compound  case  functional  remark  highest occupied energy level vs. that of the ferroelectric Pca2_1 film, aligned on the anions [eV]  E_CBM − E_CBM(polar Pca21 film), aligned at the anions [eV]
antipolar orthorhombic (Pbca) Hf0.5Zr0.5O2 with Sr on 3.12% of the cation sites and compensating vacancies on 1.56% of the O sites  clamped to the polar phase's (001) plane at 0% biaxial strain, in its own lowest orientation, one quasi-random Zr16Hf15SrO63 cell  HSE06 on r²SCAN+rVV10 geometries  not checked against measurements  -0.10  0.31